DFT results

1. SrMnAsO6 (P312): r²SCAN+U formation energy -2.0 eV per atom
2. Hf2SbTe2 (R-3m): r²SCAN+rVV10 plasma frequency 3.39 eV, rms Fermi velocity 6.19 ×10⁵ m/s, resistivity times mean free path 26.9 ×10⁻¹⁶ Ω m², lowest plasma frequency 1.50 eV, highest plasma frequency 4.02 eV, resistivity times mean free path along best axis 19.3 ×10⁻¹⁶ Ω m²
3. Ge2P2S6 (Pc): r²SCAN+rVV10 gap slope with pressure -79.5 meV/GPa, calculated gap slope with log volume 1.23 eV, calculated least direct gap slope with log volume 0.89 eV, hydrostatic bulk modulus 15.4 GPa
4. PtInGa (Pnma): DFT (r2SCAN) states at Fermi level with spin-orbit coupling 0.39 per eV per atom